| Compound | Space group | Theory | Result |
|---|---|---|---|
| GaCr(BO3)2 | R-3 | r²SCAN+U | Pugh ratio (K/G) 1.75; vl 9.06 km/s; shear wave velocity 5.15 km/s; Debye-averaged speed of sound 5.73 km/s; T_Debye 832 K; κL,min 2.6 W/(m K) |
| Ba2Zn3Si | Fmmm | r2SCAN meta-GGA | bulk modulus K 38 GPa |
| η-Nb3Fe3N | Fd-3m | r2SCAN meta-GGA | magnetic moment at the Nb site -0.10 μ_B |
| V2O5 (vanadium pentoxide) | C2/m | r2SCAN meta-GGA | hole effective mass mh* at 15° from the (001) normal 1.1 m0; hole eff. mass (15° from a) 9.8 m0; effective hole mass parallel to b 29 m0 |
| LiMgTl | P63/mmc | r2SCAN meta-GGA | interband part of Im ε(ω) at a photon energy of 3 eV 8.4; interband part of Im ε(ω) at a photon energy of 5 eV 2.3 |
| LuRh4B4 | P42/nmc | r2SCAN meta-GGA | zz component of the Lu electric-field-gradient tensor in its principal axis system -15.4 ×10²¹ V/m²; ηQ(Lu) 0.00; Lu quadrupolar coupling magnitude 1303 MHz; highest ν_NQR(Lu) 279 MHz; zz component of the Rh electric-field-gradient tensor in its principal axis system -3.01 ×10²¹ V/m²; ηQ(Rh) 0.44 |
| Ca2RhIr3Ge4 | P-4m2 | r2SCAN meta-GGA | optical reflectivity R at 450 nm 49 %; optical reflectivity R at 550 nm 55 %; optical reflectivity R at 633 nm 61 %; optical reflectivity R at 650 nm 62 % |
| W2Se3S | P-6m2 | r²SCAN+rVV10 | ΔE(VB1–VB2) 0.00 eV |
| TiCo4Al3 | I4/mmm | r2SCAN meta-GGA | Co quadrupolar coupling magnitude 19.8 MHz; highest ν_NQR(Co) 4.24 MHz |
| SrAgGa2Si | Imm2 | r2SCAN meta-GGA | zz component of the Si electric-field-gradient tensor in its principal axis system -1.76 ×10²¹ V/m²; ηQ(Si) 0.08 |
| TiCoNiZn | F-43m | r2SCAN meta-GGA | distance between the nearest cobalt and zinc atoms 2.52 Å; distance between the nearest titanium and nickel atoms 2.52 Å |
| RbCdFe2Cl8 | C2/m | r²SCAN+U+rVV10 | V/N 27.8 A^3/atom |
| Y3BiO3 | C2/m | r2SCAN meta-GGA | ΔE(VB1–VB2) 0.07 eV |
| NaCdMnCl5 | C2/c | r²SCAN+U+rVV10 | mh* along [101] 2.9 m0; m*h (6° off [10−1]) 12 m0; effective hole mass parallel to b 21 m0 |
| LaAuZn2In | I-4m2 | r2SCAN meta-GGA | electron occupation of the 3d subshell per zinc atom 9.9; occupied Zn 3d band center relative to the Fermi level -7.38 eV; electron occupation of the 5s subshell per indium atom 1.4; occupied In 5s band center relative to the Fermi level -5.68 eV; electron occupation of the 5p subshell per indium atom 2.8; occupied In 5p band center relative to the Fermi level -2.64 eV |
| Ti4Rh4Pt5 | I4/m | r2SCAN meta-GGA | interband part of Im ε(ω) at a photon energy of 0.5 eV 79; interband part of Im ε(ω) at a photon energy of 0.75 eV 63; interband part of Im ε(ω) at a photon energy of 1 eV 45; interband part of Im ε(ω) at a photon energy of 1.25 eV 42; interband part of Im ε(ω) at a photon energy of 1.5 eV 40; interband part of Im ε(ω) at a photon energy of 2 eV 33 |
| Ca2Ni2Zn | C2/c | r2SCAN meta-GGA | smallest nickel–nickel separation d_min 2.44 Å; distance between the nearest nickel and zinc atoms 2.47 Å; distance between the nearest calcium and nickel atoms 2.92 Å |
| ZrPd2Cd | Fm-3m | r2SCAN meta-GGA | PDOS(EF) of zirconium 4d orbitals per eV per atom of Zr 1.19; PDOS(EF) of palladium 4d orbitals per eV per atom of Pd 0.24; PDOS(EF) of cadmium 4d orbitals per eV per atom of Cd 0.011 |
| K3Sc2CrSe6 | C2/m | r²SCAN+rVV10 | effective density of states in the valence band at 300 K 2.5e+19 cm^-3; valence-band separation Ev1 − Ev2 within the VBM spin channel 0.00 eV; absolute VBM↑–VBM↓ separation 0.04 eV |
| Sn3AsP2 | I4/mmm | r2SCAN meta-GGA | PDOS(EF) of tin 5s orbitals per eV per atom of Sn 0.14; PDOS(EF) of tin 5p orbitals per eV per atom of Sn 0.20; PDOS(EF) of arsenic 4s orbitals per eV per atom of As 0.023; PDOS(EF) of arsenic 4p orbitals per eV per atom of As 0.24; PDOS(EF) of phosphorus 3p orbitals per eV per atom of P 0.25 |
| RbAmO2 | P63/mmc | r2SCAN meta-GGA | DOS at EF 0.14 per eV per atom |
| Ni12B5As | Immm | r2SCAN meta-GGA | interband part of Im ε(ω) at a photon energy of 0.5 eV 112; interband part of Im ε(ω) at a photon energy of 0.75 eV 75; interband part of Im ε(ω) at a photon energy of 1 eV 45; interband part of Im ε(ω) at a photon energy of 1.25 eV 31; interband part of Im ε(ω) at a photon energy of 1.5 eV 25; interband part of Im ε(ω) at a photon energy of 2 eV 19 |
| ScPdAgAu | I-4m2 | r2SCAN meta-GGA | interband part of Im ε(ω) at a photon energy of 0.5 eV 14; interband part of Im ε(ω) at a photon energy of 0.75 eV 20; interband part of Im ε(ω) at a photon energy of 1 eV 22; interband part of Im ε(ω) at a photon energy of 1.25 eV 32; interband part of Im ε(ω) at a photon energy of 1.5 eV 24; interband part of Im ε(ω) at a photon energy of 2 eV 16 |
| Zr2PdPt | Amm2 | r2SCAN meta-GGA | formation energy -0.95 eV atom⁻¹ |
| Na3Cr2ZrTe6 | C2/m | r²SCAN+rVV10 | mean atoms-in-molecules (AIM) basin volume for Na 10.0 Å3; mean atoms-in-molecules (AIM) basin volume for Cr 13.1 Å3; mean atoms-in-molecules (AIM) basin volume for Zr 15.2 Å3; mean atoms-in-molecules (AIM) basin volume for Te 42.4 Å3 |
| YNi4P3 | P4/mmm | r2SCAN meta-GGA | elastic stiffness constant C11 285 GPa; elastic stiffness constant C12 88.7 GPa; elastic stiffness constant C13 123 GPa; elastic stiffness constant C33 266 GPa; elastic stiffness constant C44 90.6 GPa; elastic stiffness constant C66 59.9 GPa |
| Na2MoF6 | P42/mnm | r²SCAN+U | depth of the other spin channel's band edge below the valence band maximum 2.89 eV; onset of opposite-spin states above the bottom of the conduction band 1.15 eV |
| Ag2Ga6Al | R3 | r2SCAN meta-GGA | distance between the nearest silver and aluminum atoms 2.61 Å; distance between the nearest silver and gallium atoms 2.67 Å |
| Cs3RbZn2Ge2 | Pm | r2SCAN meta-GGA | electron occupation of the 4s subshell per germanium atom 1.7; Ge 4s-band center vs. VBM (occupied states) -7.55 eV; electron occupation of the 4p subshell per germanium atom 4.1; Ge 4p-band center vs. VBM (occupied states) -1.26 eV |
| maricite sodium iron phosphate | - | r²SCAN+U | zz component of the Na electric-field-gradient tensor in its principal axis system -0.94 ×10²¹ V/m²; ηQ(Na) 0.97; Na quadrupolar coupling magnitude 2.36 MHz; highest ν_NQR(Na) 1.35 MHz; zz component of the Fe electric-field-gradient tensor in its principal axis system 12.2 ×10²¹ V/m²; ηQ(Fe) 0.48 |
| RbIF6 | R-3 | r2SCAN meta-GGA | electron density-of-states effective mass 8.0 m0; conduction-band effective DOS at 300 K 5.7e+20 cm^-3; energy difference between the first and second conduction bands 0.10 eV; effective mass of holes 12 m0; hole density-of-states effective mass 15 m0; effective density of states in the valence band at 300 K 1.5e+21 cm^-3 |
| C13H18BrNO2 | P-1 | r²SCAN+rVV10 | bulk modulus K 13 GPa |